HSE06@PBE gives BaAl₂ZrO₆ in I4̄2m a computed VBM–CBM gap of 4.7 eV. GW (G₀W₀@PBE) predicts that wurtzite GaAs has a computed VBM–CBM gap of 1.3 eV. As measured, GaAs (phase not stated) has a band gap of 1.42 eV (approximate, undoped).